Calculated properties

Within r2SCAN, ZrLi2Se3 in C2/m is found to have a r2SCAN-calculated gap in the absence of spin-orbit effects of 1.34 eV.